PBEsol run on GaAl5As6 in Cm (remark: doubtful) finished: average electron effective mass = 0.32 m₀
SevenNet-l3i5 (machine-learned potential) run on Al1 C3 Si1 Ta5 in R3m finished: volume per atom = 13.6 Å^3/atom
r2SCAN run on Co1 Ir1 in R3̄m, +2.4% uniaxial strain along [0001] finished: net magnetic moment μ = 0.00 μB per atom
MACE-MPA-0+D3(BJ) (machine-learned potential) run on As1 Ga2 In1 Sb2 in Cm finished: enthalpy of formation = -0.11 eV atom⁻¹
LAK run on L12 Pt₃Cd finished: electronic density of states near the Fermi level (within about 0.2 eV) = 0.951 states/eV per atom
r2SCAN run on Ge2 S5 Sb2 in Cm finished: density = 4.221 g/cm3, mean nearest-neighbour distance = 2.481 Å, unit-cell edge length a = 12.32 Å, b = 5.479 Å, unit cell dimension c = 8.617 Å, conventional unit cell angle β = 132.0 deg
LAK run on Mg2TiGeO6 in R3 finished: volume per atom = 10.1 Å^3/atom
r2SCAN+D3(BJ) run on Sc4Ti3O12 in R-3 finished: volume per atom = 10.5 Å^3/atom
PBE run on O5 V2, 2D sheet, +2.4% uniaxial strain along a shortest lattice vector finished: ionization energy = 8.76 eV
PET-OMat-S (machine-learned potential) run on C2 W1 Zr1 in P6̄m2, +2% biaxial strain in the (0001) plane, other dimensions held finished: lowest zone-centre optic mode frequency (negative when imaginary) = 127.0 cm^-1
GLLB-SC run on Hf1 S6 Sn2 in P3̄m1, -2% biaxial strain in the (0001) plane finished: hole conductivity effective mass (directional harmonic mean) = 0.440 m₀
PBE run on BiF3 in Pnma, -3% biaxial strain in the (001) plane (remark: doubtful) finished: average electron effective mass = 1.16 m₀
r2SCAN run on TaVMoO8 in Cm, +1% uniaxial strain along [001] finished: average electron effective mass = 1.27 m₀
PBEsol run on Hf3 Si4 Zr1 in Cmc2₁, Cmc21 order with 50% unlike pairs finished: electronic density of states near the Fermi level (within about 0.4 eV) = 0.276 states/eV per atom, energy measured from that of the Cmc21 ordering with an unlike-pair fraction of 40% = 0.286 meV per atom
PBE run on Mn1 Pt1 Tb1 in Pmc2₁ finished: volume per atom = 20.1 Å^3/atom
PBEsol run on Ge1 Ru1 Si1 in F4̄3m finished: lowest zone-centre optic mode frequency (negative when imaginary) = 182.2 cm^-1